Computed values

Crystal	Symmetry	Functional	Heat of formation [eV/atom]
Cs<sub>2</sub>PbCl<sub>5</sub>Br	I4mm	PBEsol	-1.39